Calculated properties

Compound, Symmetry, System, Functional, Remark, Result
Sr2Ca2MgCdP4, "Cm, #8", -1% uniaxial strain along [100], DFT (r2SCAN), -, orientationally averaged effective hole mass (harmonic average) 0.467 m_e; strain energy Es 0.561 meV atom⁻¹; uniaxial stress σ (positive in tension) -0.696 GPa
Ba2LaTaO6, C2/m, +0.5% uniaxial strain along [100], DFT (r2SCAN), -, calculated band gap 4.11 eV
SrHOCl, "P63mc, #186", -, ωB97X, -, calculated smallest valence-to-conduction band gap at the same k-point 11.15 eV
C22H12N2O2S, "P-1, #2", at 1 GPa, r2SCAN+D3(BJ), doubtful, orientationally averaged effective hole mass (harmonic average) 5.020 m_e